DFT results

DFT-PBEsol run on TiTaCu (space group P4/nmm, #129), (100) surface plane, slab thickness = 4.8 Å finished: density of states within about 0.2 eV of the Fermi level = 0.936 states/eV per atom